When PtSnSe (P213) is calculated with r²SCAN, the bulk modulus B0 is 116 GPa.
When Hg3Tl2Te4 (C2/c) is calculated with r2SCAN+rVV10, the bulk modulus B0 is 25 GPa.
We ran r²SCAN on MnTlF3 (Pm-3m) and found that its bulk modulus B0 is 76 GPa.
When joséite-B (Bi4Te2S) is calculated with r2SCAN+D4, the bulk modulus B0 is 31 GPa.
When VZrO4 (C2/m) is calculated with r2SCAN+U, the bulk modulus B0 is 144 GPa.
When Sc3Hf2Sb3 (P63/mcm) is calculated with r2SCAN+rVV10, the bulk modulus B0 is 99 GPa.
When V3B2 (P4/mbm) is calculated with r²SCAN, the bulk modulus B0 is 270 GPa.
When Y3VO6 (Ibca) is calculated with r²SCAN, the bulk modulus B0 is 154 GPa.
When TlHgAc (P63/mmc) is calculated with r2SCAN+rVV10, the bulk modulus B0 is 54 GPa.
When V2MnO4 (Fd-3m) is calculated with r²SCAN, the bulk modulus B0 is 177 GPa.
When UWO5 (P2221) is calculated with r²SCAN, the bulk modulus B0 is 143 GPa.
We ran r²SCAN on Ag2CdGeS4 (Pmn21) and found that its bulk modulus B0 is 59 GPa.
We ran r²SCAN on In2BaP2 (P21/m) and found that its bulk modulus B0 is 44 GPa.
We ran r²SCAN on Ni15MnGe4 (P4/mmm) and found that its bulk modulus B0 is 207 GPa.
We ran r²SCAN on SnTi2N (P63/mmc) and found that its bulk modulus B0 is 141 GPa.
When InCu2BSe4 (I-4) is calculated with r2SCAN+rVV10, the bulk modulus B0 is 79 GPa.